compound  symmetry  case  measured  theory  remark  result
AgAl<sub>3</sub>Y<sub>2</sub>  Cm  -  -  r2SCAN meta-GGA  -  shear modulus μ 53 GPa; E 129 GPa
Mg<sub>8</sub>N<sub>6</sub>Zn  P6<sub>3</sub>/mcm  -  -  HSE06 hybrid DFT  -  HSE06 lattice thermal conductivity in the a direction at 300 K from the phonon BTE 6.90 W/(m K); κ<sub>L</sub> along b at 300 K (BTE, HSE06) 6.90 W/(m K); c-axis κ<sub>l</sub> at T = 300 K obtained by solving the BTE at the HSE06 level 9.59 W/(m K); HSE06 BTE mean free path Λ<sub>50</sub> at 50% thermal conductivity accumulation at 300 K 51.0 nm; average lattice thermal conductivity without isotope scattering at 300 K from the Boltzmann transport equation using HSE06 8.11 W/(m K); HSE06-BTE ratio of four-phonon to total scattering for heat-conducting modes at T = 300 K 3.9 %
Cd<sub>2</sub>HgS<sub>3</sub>  Cc  temperature: 300, bands: hse06, carriers: electrons, doping: 18  -  strained cells' levels (r2SCAN, without spin-orbit coupling)  -  CBM deformation potential E<sub>def</sub> 4.1 eV
ordered Mg<sub>0.2</sub>Hg<sub>0.8</sub>Te  I-4m2  -  -  HSE06 hybrid DFT  k-mesh untested  HSE06 lattice thermal conductivity in the a direction at 300 K from the phonon BTE 1.12 W/(m K); κ<sub>L</sub> along b at 300 K (BTE, HSE06) 1.12 W/(m K); c-axis κ<sub>l</sub> at T = 300 K obtained by solving the BTE at the HSE06 level 0.86 W/(m K); average lattice thermal conductivity without isotope scattering at 300 K from the Boltzmann transport equation using HSE06 1.04 W/(m K); phonon thermal conductivity in the direction of highest conductivity at 300 K from HSE06 Boltzmann transport calculations 1.12 W/(m K)
Sc6GeS3  C2/m  spin-orbit: if heavy  -  phonons alone in r2SCAN, at 300 K  -  ρ<sub>ph</sub>(300 K) 43.41 uOhm cm; electron MFP at 300 K (r²SCAN, incl. SOC correction if any) 4.9 nm
C<sub>2</sub>N<sub>3</sub>Zr<sub>8</sub>(11-1) surface  C2/m  -  -  r2SCAN meta-GGA  -  vacuum work function 3.32 eV
ordered BeTe<sub>0.6</sub>Se<sub>0.4</sub>  C2  temperature: 300, mass of: Be, mass: 63.5  -  Boltzmann equation in r2SCAN, with Be's mass set to 63.5  -  r2SCAN Boltzmann-transport lattice thermal conductivity κ<sub>lat</sub> at 300 K, averaged over x, y and z, with the mass of one element artificially changed 21.71 W/(m K); largest principal value of the r2SCAN BTE lattice thermal conductivity tensor at 300 K with the mass of one element artificially altered 22.79 W/(m K); lattice thermal conductivity along the least conductive direction at 300 K (BTE, r2SCAN, one element's atomic mass modified) 20.90 W/(m K); κ<sub>lat</sub> anisotropy ratio (max/min) at 300 K from the r2SCAN phonon BTE with mass substitution on a single element 1.09; isotopically pure average lattice thermal conductivity at 300 K (r2SCAN, BTE, one element's mass changed) 22.63 W/(m K); average phonon linewidth-to-frequency ratio at 300 K from the r2SCAN Boltzmann transport equation with the mass of one element modified 0.42 %
Cu<sub>3</sub>Se<sub>2</sub>TaTe<sub>2</sub>  Cmm2  -  -  derived from AMSET without the carriers' screening of phonons (r2SCAN's bands fitted to HSE06's, with spin-orbit coupling), and from the phonons' Boltzmann equation (r2SCAN+rVV10)  -  peak p-type ZT at 600 K with the lattice thermal conductivity scaled from 300 K 0.48
CuLaS<sub>3</sub>Sr  Pnma  -  -  Boltzmann equation in r2SCAN  -  relative coherence contribution to the lattice thermal conductivity at 300 K (r2SCAN) 9.88 %; r2SCAN Boltzmann-transport lattice thermal conductivity anisotropy (highest/lowest direction) at 300 K 1.39; lattice thermal conductivity along the least conductive direction at 300 K (BTE, r2SCAN) 2.01 W/(m K); mode-averaged phonon linewidth normalized by frequency at 300 K with the r2SCAN meta-GGA 2.8 %; average lattice thermal conductivity at 300 K from the Boltzmann transport equation with r2SCAN 2.32 W/(m K)
zircon-type BNbO<sub>4</sub>  -  -  -  the Bethe-Salpeter equation (on r2SCAN's bands)  -  E<sub>b</sub>^BSE (lowest singlet exciton) 0.528 eV; exciton singlet–triplet splitting 94.5 meV; oscillator strength of the first bright exciton along its strongest polarization direction 1.0 per nm³; total oscillator strength per unit volume of the lowest-energy bright exciton 0.33 per nm³; offset above S<sub>1</sub> of the lowest singlet exciton that is not optically dark 0.000 meV; first bright exciton energy above S<sub>1</sub> 0.000 meV
alpha-S<sub>3</sub>Tb<sub>2</sub>  -  -  -  a photodiode's simulation (drift-diffusion, with HSE06's gap and AMSET on r2SCAN's bands)  -  photodiode 3 dB bandwidth 2.07 GHz; bandwidth-efficiency product (BEP) 1.55 GHz; saturation photocurrent per unit area 540.9 A/cm²; quantum efficiency under 670 nm illumination 75 %
CePdIn4  Cmcm  (112) surface  -  r2SCAN meta-GGA  -  vacuum work function 4.01 eV
MgGa2GeN4  Pmn21  -  -  r2SCAN with independent particles and G0W0's gap, at 589 nm  -  double refraction at 589 nm (if that is longer than the direct-gap wavelength) 0.017; sub-direct-gap refractive index n(589 nm) 2.18
CuHg2AlTe4  I-4  temperature: 300, grain: 20  -  Boltzmann equation in PBEsol  -  phonon ⟨Γ/ω⟩ at 300 K (PBEsol, BTE) 3.44 %; relative contribution of phonon coherences to the lattice thermal conductivity at 300 K (BTE, PBEsol) 3.47 %
In<sub>4</sub>PtY(150) surface  Cmcm  -  -  r2SCAN meta-GGA  -  vacuum work function 4.04 eV
Sc4TeS2  R-3m  -  -  r2SCAN+rVV10  -  theoretical density 4.24 g/cm3; ΔE vs. competing phases 84 meV atom⁻¹; cohesive energy of the solid 5.21 eV/atom; electronic density of states at the Fermi level N(E<sub>F</sub>) 0.50 per eV per atom
CuGaS<sub>4</sub>Sn  I-4  temperature: 300, mass of: Cu, mass: 200.0  -  Boltzmann equation in r2SCAN+rVV10, with Cu's mass set to 200  -  r2SCAN BTE 4ph share of heat-carrying phonon scattering at T = 300 K with mass substitution on one element 14.0 %; mean free path above which phonons carry half of the heat at 300 K (Boltzmann transport equation, r²SCAN, altered mass for one element) 107.0 nm; κ<sub>ph</sub>,a (300 K, r2SCAN BTE, modified mass for one atomic species) 4.37 W/(m K); b-axis lattice thermal conductivity at 300 K (BTE, r2SCAN) with the atomic mass of one element changed 4.37 W/(m K); phonon thermal conductivity in the c direction at 300 K from the BTE with r2SCAN force constants and one element assigned a different mass 4.93 W/(m K)
C<sub>2</sub>MgN<sub>2</sub>S<sub>2</sub>(001) surface  C2/m  -  -  r2SCAN meta-GGA  -  ionization potential 6.80 eV
Ca<sub>2</sub>Ge<sub>7</sub>O<sub>16</sub>  P-4b2  -  -  r2SCANh  -  magnetization M 0.00 μB/atom
GaGe<sub>2</sub>Mg<sub>6</sub>  P-62m  -  -  r2SCAN+rVV10  -  ΔE<sub>f</sub> -0.21 eV/atom
α-BeO  -  -  density = 3.01 g/cm³ (α), cohesive energy = 1175 kJ/mol (atomization energy of the solid, per formula unit)  r2SCAN meta-GGA  -  theoretical density 3.02 g/cm3; ΔE vs. competing phases -2959 meV atom⁻¹; cohesive energy of the solid 6.28 eV/atom
BeP<sub>2</sub>Sn  I-42d  temperature: 300  -  DFT (PBEsol)  -  PBEsol phonon thermal conductivity in the c direction at 300 K from the Boltzmann transport equation 29.29 W/(m K)
HgS<sub>4</sub>SnTl<sub>2</sub>  I-42m  -  -  HSE06 hybrid DFT  -  calculated band gap 1.50 eV
AuCa<sub>2</sub>O<sub>6</sub>Ta  P2<sub>1</sub>/m  -  -  G0W0 with the Bethe-Salpeter equation (from r2SCAN)  estimated for the indirect exciton, with the direct one at 2.20 eV  calculated optical band gap (G0W0-BSE) 2.06 eV